Computed values

At the PBEsol+D3 level, AgAuInAlS2Se2 (C2, #5) (remark: doubtful: it includes the strain energy of another functional's geometry) shows a mixing enthalpy with respect to C2 Au2InAlS2Se2 and C2 Ag2InAlS2Se2 of -5.014 meV atom⁻¹.